compound & method & remark & result \\
\hline
H₂ molecule at an interstitial site in amorphous InGaZnO with an In:Ga:Zn ratio of 2:1:3 & HSE06 & a learned potential made the glass; not checked against measurements & σ of the lowest single-step Ea over void-adjacent sites (H₂ → M–H + O–H, q = 0) 0.18 eV; σ of the lowest single-hop migration energy Em of H₂ over void-adjacent sites (q = 0) 0.37 eV \\
H₂ molecule at an interstitial site in amorphous InGaZnO with an In:Ga:Zn ratio of 1:4:1 & HSE06 (relaxed in HSE06) & a learned potential made the glass; not checked against measurements & σ of the lowest single-hop migration energy Em of H₂ over void-adjacent sites (q = 0) 0.53 eV; σ of the lowest single-step Ea over void-adjacent sites (H₂ → M–H + O–H, q = 0) 0.32 eV \\
interstitial molecular H₂ in low-density amorphous InGaZnO₄ (ρ = 5.24 g/cm³) & DD-PBE0 & a learned potential made the glass; not checked against measurements & σ of the lowest single-step Ea over void-adjacent sites (H₂ → M–H + O–H, q = 0) 0.21 eV; σ of the lowest single-hop migration energy Em of H₂ over void-adjacent sites (q = 0) 0.54 eV \\
amorphous In-Zn-O (In:Zn = 1:5) containing one interstitial H₂ molecule & r2SCAN & a learned potential made the glass; not checked against measurements & σ of the lowest single-step Ea over void-adjacent sites (H₂ → M–H + O–H, q = 0) 0.17 eV; σ of the lowest single-hop migration energy Em of H₂ over void-adjacent sites (q = 0) 0.14 eV \\
amorphous In-Zn-O (In:Zn = 2:1) containing one interstitial H₂ molecule & HSE06 & a learned potential made the glass; not checked against measurements; only 4 of 8 sites gave a value & standard deviation over sites beside voids of the lowest single-hop barrier (charge 0, from one H on metal and a hydroxyl to H2) 0.32 eV; σ of the lowest single-step Ea over void-adjacent sites (H₂ → M–H + O–H, q = 0) 0.11 eV; σ of the lowest single-hop migration energy Em of H₂ over void-adjacent sites (q = 0) 0.31 eV \\
amorphous In-Ga-O (In:Ga = 1:5) containing one interstitial H₂ molecule & r2SCAN & a learned potential made the glass; not checked against measurements & σ of the lowest single-hop migration energy Em of H₂ over void-adjacent sites (q = 0) 0.36 eV; σ of the lowest single-step Ea over void-adjacent sites (H₂ → M–H + O–H, q = 0) 0.23 eV \\
H₂ molecule at an interstitial site in amorphous InGaZnO with an In:Ga:Zn ratio of 3:2:1 & r2SCAN & a learned potential made the glass; not checked against measurements & σ of the lowest single-step Ea over void-adjacent sites (H₂ → M–H + O–H, q = 0) 0.16 eV; σ of the lowest single-hop migration energy Em of H₂ over void-adjacent sites (q = 0) 0.44 eV \\
an interstitial H2 molecule in amorphous In-Zn oxide (In:Zn = 1:3) & HSE06 & a learned potential made the glass; not checked against measurements & σ of the lowest single-step Ea over void-adjacent sites (H₂ → M–H + O–H, q = 0) 0.15 eV; σ of the lowest single-hop migration energy Em of H₂ over void-adjacent sites (q = 0) 0.55 eV \\
H₂ molecule at an interstitial site in amorphous InGaZnO with an In:Ga:Zn ratio of 1:1:2 & HSE06 & a learned potential made the glass; not checked against measurements & σ of the lowest single-step Ea over void-adjacent sites (H₂ → M–H + O–H, q = 0) 0.08 eV; σ of the lowest single-hop migration energy Em of H₂ over void-adjacent sites (q = 0) 0.43 eV \\
H₂ molecule at an interstitial site in amorphous InGaZnO with an In:Ga:Zn ratio of 4:2:3 & HISS & a learned potential made the glass; not checked against measurements & σ of the lowest single-step Ea over void-adjacent sites (H₂ → M–H + O–H, q = 0) 0.09 eV; σ of the lowest single-hop migration energy Em of H₂ over void-adjacent sites (q = 0) 0.72 eV \\